Within GGA-PBEsol, Ba₃ZrTi₂O₉ (P4/mmm) ((100) in-plane biaxial strain of +3%) is found to have a volume of 13.8 Å³/atom.
Ag₃ClBr₂ (P3̄m1) was studied in GGA-PBE, where its lattice constant a equals 4.083 Å, its lattice constant c equals 9.957 Å, its density equals 5.994 g/cm³ and its mean distance to the nearest neighbour equals 2.870 Å.
Ga₄AlP₂As₃ (R3m) ((0001) in-plane biaxial strain of -1%) was studied in DFT-LDA, where its lattice constant a equals 3.875 Å, its lattice constant c equals 48.13 Å, its density equals 4.716 g/cm³, its mean distance to the nearest neighbour equals 2.373 Å, its shortest distance from Ga to its first shell of neighbours equals 2.342 Å and its longest distance from Ga to its first shell of neighbours equals 2.426 Å.
Cs3LuCl3Br3 (R3m) (at 1 GPa) was studied in GGA-PBEsol, where its hole mass (harmonic mean over directions) equals 2.181 m_e.
Within rVV10, TlPbI₃ (Pm3̄m) (at p = 4 GPa) (remark: without LO-TO splitting) is found to have a highest zone-center phonon frequency of 151 cm-1.
Within DFT-LDA, Zn₂AsI (R3m) is found to have a volume of 25.8 Å³/atom.
Within PET-OMat-S (machine-learned potential), TiNbGe₂ (Pmm2) (remark: doubtful: it relaxed to a cell whose proportions differ from the given one's by over 8%) is found to have a lowest optical phonon at the zone centre (negative if imaginary) of 96.93 cm⁻¹.
Within PET-OMat-S (machine-learned potential), CdCu₃S₄ (P3m1) is found to have a volume of 19.5 Å³/atom.
Within PBE+D3(BJ), CdSn₂ZnO₄ (P4mm) is found to have a volume of 15.3 Å³/atom.
ZrWMo₂Si₄ (Pmm2) was studied in GGA-PBE, where its volume equals 15.7 Å³/atom.
K4ClBr3 (Cmmm) was studied in PET-MAD-S 1.6 (machine-learned potential), where its volume equals 30.4 Å³/atom.
Sc₂YN₃ (Immm) was studied in GGA-PBE, where its volume equals 12.6 Å³/atom.
Within GGA-PBE, CaPbTe₂ (P4/mmm) ((001) in-plane biaxial strain of +2.4%) is found to have a mean electron effective mass of 0.15 m_e.
Within GFN1-xTB (tight binding), CoNi₂Si₆ (Immm) is found to have a volume of 14.4 Å³/atom.
Sr₂ZrPbO₆ (P4/mmm) was studied in PET-OMat-S (machine-learned potential), where its volume equals 15.1 Å³/atom.
Within GGA-PBEsol, TiAgGa₂ (P4/mmm) is found to have a resistivity times mean free path, ρλ (in the basal plane) of 17.32 10⁻¹⁶ Ω m² and a resistivity times mean free path, ρλ (along c) of 9.784 10⁻¹⁶ Ω m².